Calculated properties

crystal & symmetry & system & method & result \\
\hline
cesium calcium copper sulfide Cs$_2$CaCu$_2$S$_4$ & C2/m, monoclinic & - & DFT-LDA & density of states within about 0.2 eV of the Fermi level 0.738 states/eV per atom \\
Y$_3$IrAl$_3$SnGe & P$\bar{6}$, hexagonal & -1.5% uniaxial strain parallel to [11$\bar{2}$0] & r2SCAN meta-GGA & density of states within about 0.2 eV of the Fermi level 0.246 states/eV per atom; energy relative to the unstrained cell 1.897 meV/atom; uniaxial stress, positive in tension -1.983 GPa \\
TaRhCo2 & P4/mmm & -1% biaxial strain in the (100) plane & r2SCAN meta-GGA & density of states within about 0.2 eV of the Fermi level 0.668 states/eV per atom; mean Fermi velocity 3.480 10⁵ m/s; energy relative to the unstrained cell 3.596 meV/atom; mean in-plane stress, positive in tension -4.434 GPa \\
molybdenum titanium telluride MoTiTe$_4$ & P$\bar{6}$m2, hexagonal & - & r2SCAN+rVV10 & density of states within about 0.2 eV of the Fermi level 0.231 states/eV per atom \\